Calculated properties

Ta6CrOsRu4 in Immm, at 3 GPa | DFT-HSE06 | V/N 15.3 Å³ per atom